r2SCAN run on GaN2Y3 in P6_3/mmc, (0001) surface finished: surface formation energy = 1.60 J/m²